Computed values

δ-yttrium sesquisulfide | r2SCAN meta-GGA | frequency of the strongest IR mode 218 cm-1 | intensity of the strongest IR band 548 km/mol | total infrared absorption intensity 2761 km/mol | highest polar longitudinal optical phonon frequency 365 cm-1
BaAg2O4 (I41/a) | r2SCAN meta-GGA | average self-force constant of Ag 374 N/m | average self-force constant of Ba 99 N/m | average self-force constant of O 179 N/m
vanadyl trifluoride (VOF3) (P21/c) | r2SCAN meta-GGA | hole polaron binding energy (Fröhlich model) 558 meV | large-polaron binding energy for electrons 700 meV
La2O2(O2) (C2/m) | r2SCAN meta-GGA | cell volume per atom 15.2 Å³ per atom
YVO3 (C2/c) | r²SCAN+U | highest phonon frequency ω_max 713 cm-1 | maximum longitudinal phonon frequency at the Gamma point 712 cm-1 | average phonon frequency ⟨ω⟩ 348 cm-1 | Debye temp. (from avg. phonon frequency) 667 K | largest frequency gap in the phonon band structure 22 cm-1 | energy of zero-point lattice vibrations 64.6 meV/atom
potassium octafluorotantalate(V) (K3TaF8) (P63mc) | r2SCAN meta-GGA | highest linear electro-optical (Pockels) coefficient 0.18 pm/V | (n³r)_max 0.56 pm/V | highest n³r normalized by the relative permittivity in the field direction 0.09 pm/V
strontium hexafluoroarsenate (Sr(AsF6)2) (I-42d) | HSE06 hybrid DFT | ε∞ 1.74 | refractive index 1.32 | birefringence Δn 0.016 | reflectance in the transparent region below the gap 0.019 | electronic polarizability αe 12.2 Å³ per formula unit
GaAlS3 (Cc) | r2SCAN meta-GGA (remark: signs depend on the cell's orientation) | Pockels tensor component r21 -0.56 pm/V | Pockels tensor component r62 -0.55 pm/V | Pockels tensor component r31 0.26 pm/V | Pockels tensor component r53 -0.26 pm/V
GaTiSbO6 (P42nm), absolute temperature 600 K | r2SCAN meta-GGA | a-axis phonon thermal conductivity κph 6.1 W/(m K) | lattice contribution to the b-axis thermal conductivity 6.1 W/(m K) | LTC along the c-axis 6.9 W/(m K)
PrPdZn (P-62m) | r2SCAN meta-GGA | Pr root mean square displacement (1D RMSD) at 0 K 0.038 Å | Pd root mean square displacement (1D RMSD) at 0 K 0.043 Å | Zn root mean square displacement (1D RMSD) at 0 K 0.051 Å
scandium sesquiselenide (Sc2Se3) (Fddd) | r2SCAN meta-GGA | mean phonon frequency ⟨ω⟩ for Sc atoms 197 cm-1 | mean phonon frequency ⟨ω⟩ for Se atoms 142 cm-1
BaRu2O6 (P-31m), absolute temperature 300 K | r2SCAN meta-GGA | median speed of heat-carrying phonons along the highest-κ direction 2.1 km s⁻¹ | median heat-carrier lifetime in the most thermally conductive direction 7.2 ps